Simulation summary

formula	case	functional	remark	interfacial Zr–Ir contact density (Zr in the film, Ir in the electrode) [per nm²]	minimum Zr(film)–Ir(electrode) interatomic distance d_min [angstrom]	mean contact distance between the film's zirconium and the electrode's iridium atoms [angstrom]
a shorted capacitor of monoclinic (P21/c) Hf0.5Zr0.5O2 (001) between O-ended IrO2(100) electrodes	8 cation planes thick, ordered alloy, clamped to the polar phase's lattice, twofold axis a along the polar phase's long axis, rutile IrO2 strained to fit the film, abrupt single-domain model, at the narrower of its two interfaces	r2SCAN+rVV10	not checked against measurements; the film reconstructed here	6.3	2.93	3.28